crystal; symmetry; case; method; result
In4Bi3Sb; P4mm; -; G₀W₀@HSE06 with spin-orbit coupling; classification margin from one-shot GW 0.29 eV
MgIn₂Sb₂; R-3m; start: HSE06; G₀W₀@HSE06 with spin-orbit coupling; "classification margin from one-shot GW 0.25 eV; E_inv (G0W0, negative for inverted bands) 0.25 eV; persistent inversion energy in the single-shot GW approximation 0.25 eV"
Sb₂As₂Se₃; R-3m; start: HSE06; G₀W₀@HSE06 with spin-orbit coupling; "classification margin from one-shot GW 0.96 eV; E_inv (G0W0, negative for inverted bands) -0.96 eV; persistent inversion energy in the single-shot GW approximation -0.96 eV"
AgAt; F-43m; start: HSE06; G₀W₀@HSE06 with spin-orbit coupling; "classification margin from one-shot GW 1.12 eV; E_inv (G0W0, negative for inverted bands) 1.12 eV"
Na₂Mg₃Pb₂; Ibam; start: HSE06; G₀W₀@HSE06 with spin-orbit coupling; "classification margin from one-shot GW 0.33 eV; E_inv (G0W0, negative for inverted bands) -0.33 eV; persistent inversion energy in the single-shot GW approximation -0.33 eV"
BaIn₂BiSb; R-3m; start: HSE06; G₀W₀@HSE06 with spin-orbit coupling; "classification margin from one-shot GW 0.69 eV; E_inv (G0W0, negative for inverted bands) -0.90 eV; persistent inversion energy in the single-shot GW approximation -0.69 eV"
As₂PoSe₂; R-3m; start: HSE06; G₀W₀@HSE06 with spin-orbit coupling; classification margin from one-shot GW 1.28 eV
La2GeS; P4/mmm; start: HSE06; G₀W₀@HSE06 with spin-orbit coupling; "classification margin from one-shot GW 0.18 eV; E_inv (G0W0, negative for inverted bands) -4.38 eV; persistent inversion energy in the single-shot GW approximation 0.00 eV"
PbGe3Se4; Pm-3m; start: HSE06; G₀W₀@HSE06 with spin-orbit coupling; "classification margin from one-shot GW 0.05 eV; E_inv (G0W0, negative for inverted bands) -0.66 eV; persistent inversion energy in the single-shot GW approximation -0.05 eV"
CdSnAs; P6₃mc; start: HSE06; G₀W₀@HSE06 with spin-orbit coupling; "classification margin from one-shot GW 0.08 eV; E_inv (G0W0, negative for inverted bands) -0.08 eV; persistent inversion energy in the single-shot GW approximation -0.08 eV"
NaLiHgGe; P2₁/m; start: HSE06; G₀W₀@HSE06 with spin-orbit coupling; "classification margin from one-shot GW 0.50 eV; E_inv (G0W0, negative for inverted bands) -0.69 eV; persistent inversion energy in the single-shot GW approximation -0.50 eV"
PbHgO₃; R-3c; start: HSE06; G₀W₀@HSE06 with spin-orbit coupling; "classification margin from one-shot GW 0.19 eV; E_inv (G0W0, negative for inverted bands) 0.19 eV; persistent inversion energy in the single-shot GW approximation 0.19 eV"